{"compound": "hydroxylated α-Al2O3(0001), with 15.3 bridging OH per nm²", "system": "band of the rock of CH3 bonded to O (6 modes per cell) at the reacting site after the step O-H* + Hf(OMe)4 → O-Hf(OMe)3* + MeOH, 1.4 nm² cell", "method": "PBEsol", "remark": "such values missed their lab check in r2SCAN+rVV10; the product may have lower forms", "harmonic wavenumber (intensity-weighted mean) [cm-1]": 1132}
{"compound": "clean Si(001)-2×1", "system": "band of the symmetric stretch of H bonded to Ge and Si (one mode per cell) at the reacting site after the step Ge2H6(g) → Ge2H5* + H* (at neighbouring atoms of two dimers in one row (bare Si and bare Si)), 2.4 nm² cell", "method": "PBEsol", "remark": "the product may have lower forms", "harmonic wavenumber [cm-1]": 918}
{"compound": "Ge(100)-(2×1) surface made up of H–Ge–Ge–OH dimers with all OH groups on one side of the row", "system": "band of the Ge-H stretch of GeH bonded to three Ge (3 modes per cell) at the reacting site before the step O-H* + HfCl4 → O-HfCl3* + HCl, computational cell 1.3 nm² in area", "method": "rev-vdW-DF2", "harmonic wavenumber (intensity-weighted mean) [cm-1]": 1978}
{"compound": "beta-Ga2O3", "space_group": "C2/m", "system": "H_i–O_i center, charge -1, C1 but nearly Cs symmetry, local vibrational mode: the 3rd highest of 5, a bend or wag of H across its bond to O", "method": "RPBE at r2SCAN's lattice", "harmonic wavenumber [cm-1]": 1019}
{"compound": "gaseous ZrOBr2⁺", "system": "doublet, cation of: dibromooxozirconium", "method": "ωB97X-D3(BJ)", "harmonic wavenumber (mode 1 of 6 in ascending order) [cm-1]": 124, "harmonic wavenumber (mode 2 of 6 in ascending order) [cm-1]": 133, "harmonic wavenumber (mode 3 of 6 in ascending order) [cm-1]": 152, "harmonic wavenumber (mode 4 of 6 in ascending order) [cm-1]": 219, "harmonic wavenumber (mode 5 of 6 in ascending order) [cm-1]": 297, "harmonic wavenumber (mode 6 of 6 in ascending order) [cm-1]": 1067}
{"compound": "gaseous Zr(O)H⁻", "system": "singlet, anion of: hydridooxozirconium", "method": "ωB97X-D3(BJ)", "harmonic wavenumber (mode 1 of 3 in ascending order) [cm-1]": 498, "harmonic wavenumber (mode 2 of 3 in ascending order) [cm-1]": 934, "harmonic wavenumber (mode 3 of 3 in ascending order) [cm-1]": 1455}
{"compound": "wurtzite ZnO", "space_group": "P63mc", "system": "C_O center, charge 0, Cs symmetry, local vibrational mode: the only one", "method": "r2SCAN", "remark": "its lab check passed, but had no case like this; may lie within the host's longitudinal optical band", "harmonic wavenumber [cm-1]": 598, "harmonic wavenumber (72-site cell, one k-point) [cm-1]": 594}
{"compound": "gaseous WSCl2", "system": "name: dichlorosulfidotungsten", "method": "ωB97X-D3(BJ)", "remark": "a ground state's spin is unsure", "harmonic wavenumber (mode 1 of 6 in ascending order) [cm-1]": 77, "harmonic wavenumber (mode 2 of 6 in ascending order) [cm-1]": 104, "harmonic wavenumber (mode 3 of 6 in ascending order) [cm-1]": 117, "harmonic wavenumber (mode 4 of 6 in ascending order) [cm-1]": 405, "harmonic wavenumber (mode 5 of 6 in ascending order) [cm-1]": 417, "harmonic wavenumber (mode 6 of 6 in ascending order) [cm-1]": 600}
{"compound": "monoclinic HfO2", "system": "Si_Hf–Sn_Hf center, charge 0, C1 symmetry, local vibrational mode: the 2nd highest of 3", "method": "PBEsol at r2SCAN's lattice", "remark": "its lab check passed, but had no case like this; may lie within the host's longitudinal optical band", "harmonic wavenumber [cm-1]": 824}
{"compound": "HfZrO4", "space_group": "Pc", "system": "Va_Hf–H_i center, polar orthorhombic phase, Hf and Zr in alternate (001) planes, charge -3, C1 symmetry, local vibrational mode: the 2nd highest of 2, a bend or wag of H across its bond to O", "method": "HSE06 at r2SCAN's lattice", "harmonic wavenumber [cm-1]": 863}
{"compound": "wurtzite GaN", "space_group": "P63mc", "system": "Al_Ga–H_i center, charge -1, Cs symmetry, local vibrational mode: the 2nd highest of 6", "method": "RPBE at r2SCAN's lattice", "harmonic wavenumber [cm-1]": 1440}
{"compound": "α-cristobalite SiO2(101) with 4.9 single silanols per nm²", "system": "band of the Si-O stretch of O bonded to Hf and Si (mixed with the Hf-O stretch of O bonded to Hf and Si; motion of the slab's own bonds; one mode per cell) at the reacting site before the step O-Hf(C5H5)(NMe2)2* → O-HfH(C5H5)(NMe2)* + MeN=CH2 (earlier: HfCp(NMe2)3 binds at O-H and loses NMe2 as HNMe2), 1.6 nm² cell", "method": "PBEsol", "remark": "such values missed their lab check in r2SCAN+rVV10", "harmonic wavenumber [cm-1]": 1017}
{"compound": "β-Si3N4(0001) with NH2 and NH coverages of 6.0 and 6.0 nm⁻²", "system": "band of the antisymmetric N-H stretch of weakly hydrogen-bonded NH2 bonded to Si (5 modes per cell) at the reacting site after the step N-H* + MoCl5 → N-MoCl4* + HCl, computational cell 1.5 nm² in area", "method": "r2SCAN+rVV10", "remark": "such values missed their lab check in r2SCAN+rVV10; the product may have lower forms", "harmonic wavenumber (intensity-weighted mean) [cm-1]": 3601, "harmonic wavenumber with D in place of H [cm-1]": 2651}
{"compound": "zinc-blende ZnS", "system": "Na_Zn–H_i center, charge 0, C3v symmetry, local vibrational mode: the 2nd highest of 8, a bend or wag of H across its bond to S, 2-fold degenerate", "method": "HSE06 at r2SCAN's lattice", "harmonic wavenumber (64-site cell, one k-point) [cm-1]": 517}
{"compound": "InGaZnO4", "space_group": "P2/m", "system": "vacancy of In next to interstitial H, Ga and Zn ordered in rows, charge -2, Cs symmetry, local vibrational mode: the highest of 3, mainly a stretch of O-H", "method": "PBEsol at r2SCAN's lattice", "harmonic wavenumber [cm-1]": 3460}
{"compound": "gaseous AsClBr2⁻", "system": "doublet, anion of: dibromochloroarsine", "method": "ωB97X-D3(BJ)", "harmonic wavenumber (mode 1 of 6 in ascending order) [cm-1]": 21, "harmonic wavenumber (mode 2 of 6 in ascending order) [cm-1]": 76, "harmonic wavenumber (mode 3 of 6 in ascending order) [cm-1]": 126, "harmonic wavenumber (mode 4 of 6 in ascending order) [cm-1]": 154, "harmonic wavenumber (mode 5 of 6 in ascending order) [cm-1]": 174, "harmonic wavenumber (mode 6 of 6 in ascending order) [cm-1]": 399}
{"compound": "Cu(111) (clean)", "system": "band of the antisymmetric deformation of CH3 bonded to C (2 modes per cell) at the reacting site after the step EtSH → SEt* + H* (EtSH dissociates at a bond to H), computational cell 0.9 nm² in area", "method": "r2SCAN+rVV10", "remark": "such values missed their lab check in r2SCAN+rVV10; the product may have lower forms", "harmonic wavenumber (intensity-weighted mean) [cm-1]": 1463, "harmonic wavenumber with D in place of H [cm-1]": 1055}
{"compound": "gaseous VOBr2⁻", "system": "triplet, anion of: dibromooxovanadium", "method": "ωB97X-D3(BJ)", "harmonic wavenumber (mode 1 of 6 in ascending order) [cm-1]": 68, "harmonic wavenumber (mode 2 of 6 in ascending order) [cm-1]": 139, "harmonic wavenumber (mode 3 of 6 in ascending order) [cm-1]": 161, "harmonic wavenumber (mode 4 of 6 in ascending order) [cm-1]": 220, "harmonic wavenumber (mode 5 of 6 in ascending order) [cm-1]": 330, "harmonic wavenumber (mode 6 of 6 in ascending order) [cm-1]": 1061}
{"compound": "zircon-type ZrSiO4", "system": "F_O–H_i center, charge -1, C1 symmetry, local vibrational mode: the 4th highest of 4, in a phonon gap", "method": "r2SCAN", "remark": "its lab check passed, but had no case like this; a nearby empty level may soften the modes too much", "harmonic wavenumber [cm-1]": 782}
{"compound": "gaseous WF2⁺", "system": "quartet, cation of: tungsten difluoride", "method": "ωB97X-D3(BJ)", "harmonic wavenumber (mode 1 of 3 in ascending order) [cm-1]": 111, "harmonic wavenumber (mode 2 of 3 in ascending order) [cm-1]": 797, "harmonic wavenumber (mode 3 of 3 in ascending order) [cm-1]": 800}
{"compound": "rhombohedral LaAlO3", "system": "Mg_Al–N_O center, charge +3, C1 symmetry, local vibrational mode: the highest of 2 found about its light atoms, mainly a stretch of O-N", "method": "HSE06 at r2SCAN's lattice", "remark": "its lab check passed, but had no case like this; the defect has a further local mode, which wasn't calculated", "harmonic wavenumber [cm-1]": 1204}
{"compound": "4H-SiC", "space_group": "P63mc", "system": "N_i–N_i center, 4H polytype, charge 0, C1 symmetry, local vibrational mode: the 2nd highest of 5 found about its light atoms, shared by the defect's N and N", "method": "PBEsol at r2SCAN's lattice", "harmonic wavenumber [cm-1]": 1239}
{"compound": "gaseous GaOF⁺", "system": "doublet, cation of: fluorooxogallium", "method": "ωB97X-D3(BJ)", "harmonic wavenumber (mode 1 of 4 in ascending order) [cm-1]": 168, "harmonic wavenumber (mode 2 of 4 in ascending order) [cm-1]": 173, "harmonic wavenumber (mode 3 of 4 in ascending order) [cm-1]": 703, "harmonic wavenumber (mode 4 of 4 in ascending order) [cm-1]": 892}
{"compound": "saturated AlN(10-10) with one Al–NH2 bond per topmost Al and one N–H bond per topmost N", "system": "band of the Mo-Cl stretch of Cl bonded to Mo (one mode per cell) at the reacting site after the step N-H* + MoO2Cl2 → N-MoO2Cl* + HCl, computational cell 0.9 nm² in area", "method": "rev-vdW-DF2", "remark": "the product may have lower forms; less sure, as it couples to atoms that were held", "harmonic wavenumber [cm-1]": 305}
{"compound": "sinoite (Si2N2O)", "system": "B_Si–H_i center, charge 0, C1 symmetry, local vibrational mode: the 2nd highest of 2, in a phonon gap", "method": "HSE06 at r2SCAN's lattice", "remark": "its lab check passed, but had no case like this", "harmonic wavenumber [cm-1]": 859}
{"compound": "cubic In2O3", "system": "Zr_In–O_i center, charge +1, C1 symmetry, local vibrational mode: the 2nd highest of 2, an asymmetric Zr-O-In stretch", "method": "HSE06 at r2SCAN's lattice", "remark": "its lab check passed, but had no case like this; may lie within the host's longitudinal optical band", "harmonic wavenumber [cm-1]": 664}
{"compound": "gaseous NI2", "system": "name: nitrogen diiodide", "method": "ωB97X-D3(BJ)", "harmonic wavenumber (mode 1 of 3 in ascending order) [cm-1]": 141, "harmonic wavenumber (mode 2 of 3 in ascending order) [cm-1]": 510, "harmonic wavenumber (mode 3 of 3 in ascending order) [cm-1]": 659}
{"compound": "gaseous RhS2⁺", "system": "triplet, rearranged, cation of: rhodium disulfide", "method": "ωB97X-D3(BJ)", "remark": "a ground state's spin is unsure", "harmonic wavenumber (mode 1 of 3 in ascending order) [cm-1]": 289, "harmonic wavenumber (mode 2 of 3 in ascending order) [cm-1]": 364, "harmonic wavenumber (mode 3 of 3 in ascending order) [cm-1]": 726}
{"compound": "α-SnO", "space_group": "P4/nmm", "system": "Y on Sn's site next to interstitial H, charge 0, C4v symmetry, local vibrational mode: the highest of 2, mainly a stretch of Y-H", "method": "RPBE at r2SCAN's lattice", "harmonic wavenumber [cm-1]": 1338}
{"compound": "zinc-blende SiGe", "system": "P_Ge–H_i center, an ordered alloy, charge 0, C3v symmetry, local vibrational mode: the highest of 4, mainly a stretch of Si-H", "method": "PBEsol at r2SCAN's lattice", "harmonic wavenumber (64-site cell, one k-point) [cm-1]": 1646}
{"compound": "Ru(0001) (clean)", "system": "band of the wag of NH2 bonded to two Ru (one mode per cell) at the reacting site after the step NH3 → NH2* + H* (NH3 dissociates at a bond to H), computational cell 1.0 nm² in area", "method": "PBEsol", "remark": "such values missed their lab check in r2SCAN+rVV10; the product may have lower forms", "harmonic wavenumber [cm-1]": 712}
{"compound": "hydroxylated (-111)-oriented monoclinic ZrO2 surface with 4.5 × 10¹⁴ bridging OH/cm²", "system": "band of the bend of OH bonded to two Zr (the 2nd highest in wavenumber of 4 such; one mode per cell) at the reacting site after the step O-H* + MoO2Cl2 → O-MoO2Cl* + HCl, computational cell 1.3 nm² in area", "method": "rev-vdW-DF2", "remark": "such values missed their lab check in r2SCAN+rVV10; the product may have lower forms", "harmonic wavenumber [cm-1]": 769}